Calculated properties

SiO₂/4H-SiC(112̄0) stack, Si vacancy (charge -1; spin moment 1 μB; 2.2 Å into the 4H-SiC from the interface; nearest its centre are C at 0.5 Å, C at 1.6 Å and C at 1.7 Å) in a stack by PBEsol on HSE06 geometries (remark: atoms' shifts narrowly missed their lab check; one small model of the interface; includes a wider rearrangement of the stack; atoms move off their sites) → initial-state Si 2p binding-energy shift caused by the defect (one atom 2.9 Å from the defect's centre, the higher in value of 2 sorts there) -0.44 eV, initial-state Si 2p binding-energy shift caused by the defect (one atom 3.0 Å from the defect's centre, the lower in value of 2 sorts there) -0.37 eV, initial-state Si 2p binding-energy shift caused by the defect (mean over 3 atoms 3.0 Å from the defect's centre, the higher in value of 2 sorts there) -0.26 eV, initial-state Si 2p binding-energy shift caused by the defect (one atom 3.1 Å from the defect's centre, the 3rd highest in value of 3 sorts there) -0.42 eV, initial-state Si 2p binding-energy shift caused by the defect (mean over 2 atoms 3.1 Å from the defect's centre, the 2nd highest in value of 3 sorts there) -0.31 eV, initial-state Si 2p binding-energy shift caused by the defect (mean over 2 atoms 3.1 Å from the defect's centre, the highest in value of 3 sorts there) -0.20 eV
oxidative addition PtCl₂(CO)₂(g) + SiHCl₃(g) → PtH(SiCl₃)Cl₂(CO)₂(g) by ωB97X-D3(BJ) → Hirshfeld charge on the Pt in the product 0.36 e
SiClOCH(CH₃)₂ on the Si/Ti-terminated (0001) surface of Ti₅Si₃ by rev-vdW-DF2 (remark: the program warned about an electronic state) → Si-Cl bond length within the adsorbate 2.26 Å
nitrogen vacancy with an added hydrogen atom near the interface of Si₃N₄ deposited on the polar faces of Al₀.₂₅Ga₀.₇₅N, 1.2 Å on the a-Si₃N₄ side of interface 1, Al₀.₂₅Ga₀.₇₅N(0001) metal face by HSE (remark: one site in one model; the passivant doesn't stay bonded at the defect; its depth differs with its charge) → net spin moment (charge state +3) 1 μB, length of the H atom's shortest bond, to N (charge state +3) 1.029 Å, intrinsic atomic orbital (IAO) charge of the H atom (charge state +3) 0.30 e, largest Hirshfeld spin of one atom, on Si (charge state +3) 0.29 μB
wet chemical oxidation of the Zn-S bond in ZnS (cluster model Zn(OH)(H₂O)₂-SH) by aqueous Br₂, multistep oxidation in 1 M etchant with 3 extra explicit solvent waters by PBE0-D3(BJ)/SMD//B3LYP-D4 (remark: this method missed its lab check; the metal has fewer neighbors than in many solids, so may react far more easily than its film; the metal may hold too few waters; ωB97M-V's barriers on metals are below measured ones) → Gibbs energy barrier at 25 °C (largest rise from the reactants or any minimum reached first) 50.8 kJ/mol, log10 of the Eyring rate per bond in s⁻¹ (25 °C, 1 mol/L of etchant) 3.9
CdSe [F4̄3m, no. 216], brittle cleavage parallel to the (111) crystallographic plane, split across an interplanar gap of 2.65 Å, exposing cadmium on one face and selenium on the opposite face by r²SCAN+rVV10 on r²SCAN geometries (remark: not checked against measurements) → peak traction (in rigid separation, estimated at r2SCAN's peak opening) 11.1 GPa
monoclinic HfO2 [P21/c], N on O's site next to Sr on Hf's site, charge -1, on the O site with 3 Hf at 2.04 to 2.14 Å, atom: Sr with 6 O at 2.27 to 2.64 Å and 1 N at 2.68 Å, part of the defect by r²SCAN ΔSCF (remark: such values missed their lab check, which had only other elements) → core-level Sr 3d binding-energy shift (relative to Sr on Hf's site at charge -2) 1.32 eV, initial-state part of the Sr 3d shift (relative to Sr on Hf's site at charge -2) 1.29 eV, final-state (screening) part of the Sr 3d shift (relative to Sr on Hf's site at charge -2) 0.03 eV
hydroxylated α-Al₂O₃(0001) slab carrying 15.3 bridging OH groups per square nanometre, reaction O-H* + Ge(NMe2)4 → O-Ge(NMe2)3* + HNMe2 (first ligand exchange), slab area 1.37 nm² per cell by RPBE//r²SCAN+rVV10 (remark: not checked against measurements) → adsorption energy before reaction (negative if bound) 0.57 eV, reaction energy (from the separated reactants to the separated products) 0.90 eV, reaction energy (from the separated reactants to the separated products, at the best site found) 0.80 eV, reaction energy (from the separated reactants to the adsorbed products, before desorption) 1.14 eV, desorption energy of the gaseous product -0.24 eV
H-covered Ge(110), reaction GaCl3(g) + H* → GaCl2* + HCl(g) (exchange with a surface group; the two bonds swap partners) at a surface Ge atom, 1.36 nm² cell by r²SCAN+rVV10 → zero-point correction to the activation barrier (from the adsorbed state) -0.09 eV, zero-point correction to the transition-state energy (relative to the separated reactants) -0.08 eV, zero-point correction to the adsorption energy before reaction 0.01 eV, zero-point correction to the reaction energy (from the separated reactants to the separated products) -0.03 eV
clean α-quartz SiO₂(0001), its surface capped by siloxane (Si-O-Si) bridges, band of the rock of CH3 bonded to N (the 3rd highest in wavenumber of 4 such; one mode per cell) at the reacting site after the step SiMe3(NMe2) → SiMe3* + NMe2*, supercell cross-section 1.4 nm² by rev-vdW-DF2 (remark: such values missed their lab check in r2SCAN+rVV10; the product may have lower forms) → harmonic wavenumber 1084 cm-1
the gas-phase oxidative addition Ir(CH2CHCH2)(CO)3 + CH3OH → IrH(CH2CHCH2)(CH3O)(CO)3 by ωB97M-V//ωB97X-D3(BJ) → Eckart tunneling factor at the highest transition state (100 °C) 5.2, Eckart tunneling factor at the highest transition state (200 °C) 2.5, Eckart tunneling factor at the highest transition state (300 °C) 1.8, Eckart tunneling factor at the highest transition state (400 °C) 1.5
Si-O bond breaking by H₃PO₄(aq) plus H₃O⁺(aq) in SiO₂ modeled as a Si(OSiH₃)₃-OSiH₃ cluster, associative reaction path, 1 M etchant as a preformed complex, 3 added explicit waters by ωB97M-V/SMD//B3LYP-D4 (remark: this method missed its lab check) → electronic energy of the reactant complex relative to the separated reactants -37.7 kJ/mol, electronic energy of the first transition state relative to the separated reactants (Si-O forms and 2 H transfers) -4.6 kJ/mol, electronic energy of the intermediate relative to the separated reactants (adduct) -8.8 kJ/mol, electronic energy of the second transition state relative to the separated reactants (Si-O breaks) -6.7 kJ/mol, electronic energy of the product complex relative to the separated reactants -37.4 kJ/mol
Ru(Me-amd)2(CO)2 adsorbed on Ru/Si-terminated CsCl-type RuSi(110), Me-amd: N,N'-dimethylacetamidinate by r²SCAN+rVV10//rev-vdW-DF2 (remark: the same calculation in rev-vdW-DF2 missed its lab check on binding energies) → harmonic free energy of adsorption at 10 Pa (200 °C) 0.29 eV
gas-phase MeCp protonolysis Rh(MeCp)(1,3-cyclohexadiene) + PH₃ → Rh(PH₂)(1,3-cyclohexadiene) + MeCpH, MeCpH: 1-methylcyclopentadiene, chd: 1,3-cyclohexadiene by PW6B95-D3(BJ)//ωB97X-D3(BJ) (remark: the same calculation in ωB97M-V missed its lab check on transition metals' reaction enthalpies) → reaction enthalpy at 298 K 170.3 kJ/mol
H-terminated diamond(001)-(2×1), reaction Cl(g) + H* → HCl(g) (abstraction by a radical) at a surface C atom, periodic surface cell, 1.01 nm² by HSE06-D3(BJ)//r²SCAN+rVV10 with a CCSD(T) cluster correction (remark: not checked against measurements) → reaction energy (from the separated reactants to the separated products) 0.24 eV
GaN(0001), with NH2 on three in four of the top Ga atoms and NH3 on the rest, etch step *Ga + *NH2 + HI(g) → *Ga-I + NH3(g) (HI turning NH2 into NH3), 1.05 nm² cell by transition-state theory on RPBE//r²SCAN+rVV10 (remark: not checked against measurements; a higher saddle may lie on the way; the polar slab has an unscreened field; the saddle covers only a later part of the step; the saddle may be that of another motion) → log10 of the rate of crossing the barrier in s⁻¹ (from the gas at 1 Torr, per free site, 25 °C) -9.2, log10 of the rate of crossing the barrier in s⁻¹ (from the gas at 1 Torr, per free site, 250 °C) -4.8, log10 of the rate of crossing the barrier in s⁻¹ (from the gas at 1 Torr, per free site, 600 °C) -2.5, log10 of the rate constant of crossing the barrier in s⁻¹ (from the start of the path, 25 °C) -5.5, log10 of the rate constant of crossing the barrier in s⁻¹ (from the start of the path, 250 °C) 2.0, log10 of the rate constant of crossing the barrier in s⁻¹ (from the start of the path, 600 °C) 5.9
AlSb [F-43m], Cu on Al's site, with the pure elements as reservoirs by rev-vdW-DF2 with HSE06 band edges (remark: not checked against measurements) → formation energy with Fermi level in mid gap 1.30 eV, most stable charge with Fermi level in mid gap -2 e
Ca- and Ta-codoped o-HfO₂ (Pca2₁), Ca at 3.12% and Ta at 6.25% of the cation sublattice, σ = 0, Hf₂₉Ta₂CaO₆₄ SQS (one configuration), homogeneous P reversal through P4_2/nmc by r²SCAN+rVV10 (remark: this method missed its lab check; real films switch at far lower fields) → intrinsic coercive field from the path's steepest slope (forward) 17.3 MV/cm, intrinsic coercive field from the path's steepest slope (backward) 17.6 MV/cm
reaction Ru(EtCp)(dmpd)* → Ru(dmpd)* + (EtCp)* on Ru(0001) precovered with 7.5 CO per nm², 1.59 nm² cell, dmpd: 2,4-dimethylpentadienyl by harmonic transition-state theory on RPBE//rev-vdW-DF2 (remark: a lower path may have been missed; any barrier to entering the layer is left out; the saddle is mainly another motion than the bond's breaking; may be too fast, as any rise to the separated fragments isn't counted) → log10 of the reaction probability per collision from the gas (300 °C, if the layer doesn't block it) -29.6
amorphous In-Ga-Zn oxide (In:Ga:Zn = 3:2:1), O atom (bonded to 3 In and 1 Zn; 3.81 Å from the defect) at an O vacancy with one H 3.5 Å away (charge -1; as H on metal; the missing O was bonded to 1 Ga and 3 Zn; the metals nearest to the vacant site are Zn at 1.5 Å, Ga at 1.7 Å, Zn at 2.0 Å, In at 3.3 Å and Ga at 3.5 Å) by r²SCAN (remark: not checked against measurements; a learned potential made the glass; metals trap two of the electrons, and in HSE06 such forms are almost never as stable as charge +1; without the cell's charged background, about 0.2 eV higher per unit of positive charge; with the core hole its sign may differ) → initial-state O 1s binding-energy shift (relative to its element's mean in the defect-free film) -0.47 eV, initial-state O 1s binding-energy shift (relative to the same atom without the defect) -0.14 eV
ZrO₂ + 12.5 at.% Ce (cation basis), orthorhombic Pbca, antipolar, Zr₂₈Ce₄O₆₄ SQS supercell, one configuration, matched to the polar phase's (001) plane at 0% biaxial strain, own lowest-energy orientation by DFT-LDA (remark: not checked against measurements) → energy relative to the polar Pca21 film -3.0 meV per formula unit
reaction TiCpCl3* → TiCl3* + (Cp)* on Al-terminated Al3Ti(110) precovered with 5.0 C2H5 per nm², cell cross-section 1.4 nm^2 by r²SCAN+rVV10//rev-vdW-DF2 (remark: the same calculation in rev-vdW-DF2 missed its lab check on clean surfaces' barriers; the program warned about an electronic state; the layer rearranges into a higher form than its reference, and a lower one may exist; a lower path, on which other bonds change too, may exist) → activation barrier from the adsorbed reactant 3.81 eV, energy of the transition state relative to the gas-phase reactant 3.31 eV
fluorinated bixbyite In₂O₃(111) with 3.4 bridging F per nm², recoil ejection of O from the surface, θ = 50° from the outward normal, φ random over open azimuths, O with 3 O-In surface bonds sitting 0.63 Å beneath the highest atom, 1.78 nm² cell, T = 0 K by PBEsol on r²SCAN geometries (remark: not checked against measurements) → frozen-atom removal energy (to take neutral O far away with every atom frozen) 6.35 eV
interfacial Zn at coincident Cu(111)/w-AlN(0001̄) (N-terminated), 1 solute per 0.72 nm², 13:9 surface unit cell match, twist angle 13.9°, AlN strain -2.2% and -2.2% by r²SCAN (remark: not checked against measurements; an idealized interface, with no sites tried inside the AlN; the cell's two interfaces act on each other across the thin layer) → segregation energy from a substitutional site in bulk Cu (negative if bound) (most stable site) -0.54 eV
gas-phase dissociative electron attachment e⁻ + Ni(OH)(iPr-amd) → Ni(OH)⁻ + iPr-amd, iPr-amd: N,N'-diisopropylacetamidinato by ωB97M-V//ωB97X-D3(BJ) (remark: not checked against measurements; a ground state's spin is unsure) → thermochemical threshold energy at 0 K 2.75 eV
I-covered ZrN(100) at a coverage of 2.4 I atoms/nm², starting from the clean surface, 0.84 nm^2 surface supercell by r²SCAN+rVV10 → mean Bader charge before the modification (surface Zr bonded to 1 I of the added atoms) 1.99 e, mean Bader charge after the modification (surface Zr bonded to 1 I of the added atoms) 2.08 e, mean length of the intact back bonds to N before the modification (surface Zr bonded to 1 I of the added atoms) 2.268 Å, mean length of the intact back bonds to N after the modification (surface Zr bonded to 1 I of the added atoms) 2.294 Å
amorphous 2:1:2 indium-gallium-zinc oxide, In atom (neighbours O at 2.08, 2.13, 2.20, 2.46 and 2.57 Å; H at 1.75 Å; nearest metal Ga at 3.02 Å; 1.75 Å from the defect) at an O vacancy holding two H (charge +2; as one H on metal and a hydroxyl; the missing O was bonded to 2 In and 1 Zn; nearest metals In at 1.8 Å, Zn at 2.5 Å, Zn at 2.7 Å, In at 2.8 Å and Zn at 3.2 Å) by r²SCAN ΔSCF (remark: not checked against measurements; a learned potential made the glass; the structure isn't a minimum in HSE06; includes a lasting rearrangement of the glass; without the cell's charged background, about 0.2 eV higher per unit of positive charge) → core-level In 3d binding-energy shift (relative to its element's mean in the defect-free film) 0.43 eV
bare (110)-oriented tantalum surface, ordered monolayer of the thiol C11H24S (R-SH → RS* + ½ H2, R = undecyl), coverage 3.72 molecules nm⁻², 2 per surface cell by optB88-vdW on rev-vdW-DF2 geometries (remark: not checked against measurements) → reaction energy per molecule (from the uncoated surface and the gas, negative if favourable) -3.90 eV
Al [Fm3̄m, no. 225], Bi in solid solution by r²SCAN (remark: this method missed its lab check on differences between solutes) → equilibrium activation energy of diffusion by vacancies, from its most stable site 1.03 eV
interstitial F in amorphous In-Ga-Zn oxide (In:Ga:Zn = 1:1:4), at a site where it rests at charge -1 as a fluoride ion, with F bonded to Zn at 2.12 Å, In at 2.20 Å, In at 2.45 Å, Fermi level at the conduction band minimum, against ½F2 by HISS (remark: a learned potential made the glass; not checked against measurements; one site in one model) → formation energy (charge -1) -4.43 eV
gaseous TaH2Cp2(OH) by ωB97X-D3(BJ) → dipole moment 2.36 D
gas-phase dissociative electron attachment e⁻ + SnMe2(CF3) → SnMe(CF3) + CH3⁻ by CCSD(T)//ωB97X-D3(BJ) (remark: not checked against measurements) → thermochemical threshold energy at 0 K 1.52 eV